At the HSE06 on r²SCAN+rVV10 geometries level, a superlattice of alternating (100) layers of anatase TiO2 and GeO2 (3:1 cation layers per repeat, no external stress) (remark: not checked against measurements) shows an energy relative to 0.75 anatase TiO2 + 0.25 rutile GeO2 of 74.3 meV per formula unit.